Computed values

R3m InGaZnO4 with 11.1% of the In atoms replaced by Sn (1.4×10²¹ cm⁻³), non-SOC calculation, crystal with distinct Ga and Zn layers, ordered array of charge-neutral dopants, undoped lattice constants from r2SCAN / HSE06 on r2SCAN geometries (remark: not checked against measurements) / impurity scattering potential for electrons (rms matrix element times cell volume) at q = 0.73 Å⁻¹ and 1.51 eV from the conduction band edge 36 eV Å³